Calculated properties

formula; space group; system; functional; computed band gap Eg [eV]
ZrPtGe; F-43m; +2% biaxial strain in the (111) plane; GW (G₀W₀@PBE); 1.2